First-principles data

rhombohedral GaAlLa2O6 [R-3]; MACE-MPA-0 (machine-learned potential); formation energy per atom: -3.1 eV atom⁻¹
orthorhombic BiAlNi2 [Pmn2_1]; LDA; formation energy per atom: -0.2 eV atom⁻¹
rhombohedral Ni3Bi3S8 [R-3m]; PBE; formation energy per atom: -0.2 eV atom⁻¹
rhombohedral LuAP (LuAlO3) [R32]; LDA; formation energy per atom: -3.5 eV atom⁻¹
hexagonal ordered Sr0.5Ca0.5Mg2 [P6_3mc]; MACE-MPA-0 (machine-learned potential); formation energy per atom: -0.1 eV atom⁻¹
monoclinic Ag2As2S3TeSe2 [Cm]; PBE; formation energy per atom: 0.0 eV atom⁻¹
monoclinic BiSbS3 [C2/m]; PBE+D3(BJ); formation energy per atom: -0.4 eV atom⁻¹
orthorhombic ordered Hf0.5Ti0.5C [Pmmn]; PBE; formation energy per atom: -0.9 eV atom⁻¹